Computed values

According to r2SCAN, a scandium atom occupying a silicon lattice site neighboring a beryllium atom occupying a silicon lattice site (Sc(Si)–Be(Si)) in 4H-SiC (4H polytype, charge -1, C1 symmetry, atom: the defect's Be, with 4 C as neighbours) (remark: the structure may be metastable in r2SCAN; the structure changed as it relaxed) has an Einstein wavenumber ν̃_E in the stiffest direction with the remaining atoms held fixed of 651 cm-1, a middle principal Einstein frequency of the atom with the rest of the lattice held fixed of 619 cm-1 and a single-atom vibrational frequency in the softest direction with all other atoms frozen of 471 cm-1. According to r2SCAN, a silicon atom occupying an aluminum lattice site neighboring a nitrogen atom occupying an oxygen lattice site (Si(Al)–N(O)) in sapphire (Al₂O₃) (charge -2, C1 symmetry, atom: the defect's N, with 1 Si and 3 Al as neighbours) has an Einstein wavenumber ν̃_E in the stiffest direction with the remaining atoms held fixed of 867 cm-1, a middle principal Einstein frequency of the atom with the rest of the lattice held fixed of 730 cm-1 and a single-atom vibrational frequency in the softest direction with all other atoms frozen of 567 cm-1.